Calculated properties

GGA-PBEsol run on scheelite-type calcium tungstate, (001) plane strained biaxially by -0.75% finished: theoretical band gap = 4.09 eV